Calculated properties

r²SCAN predicts that BaAu<sub>4</sub>Ga<sub>4</sub> (No. 87) has a G of 25 GPa and an elastic modulus (E) of 68 GPa. r²SCAN predicts that Mg<sub>2</sub>GaSbN<sub>4</sub> (No. 7) has a G of 75 GPa and an elastic modulus (E) of 192 GPa. r2SCAN+rVV10 predicts that Nb<sub>2</sub>S<sub>9</sub> (No. 2) has a G of 12 GPa and an elastic modulus (E) of 29 GPa. r2SCAN+rVV10 gives MnZnGa (No. 194) a G of 47 GPa and an elastic modulus (E) of 119 GPa. r2SCAN+U predicts that Fe<sub>5</sub>SiO<sub>8</sub> (No. 14) has a G of 64 GPa and an elastic modulus (E) of 171 GPa. r2SCAN+rVV10 gives In2AlAs3 (I-4m2) a G of 33 GPa and an elastic modulus (E) of 85 GPa. PBEsol gives NbVInC (P63mc) a G of 108 GPa and an elastic modulus (E) of 267 GPa. r²SCAN gives Sr<sub>2</sub>AlGe<sub>3</sub> (No. 62) a G of 32 GPa and an elastic modulus (E) of 79 GPa.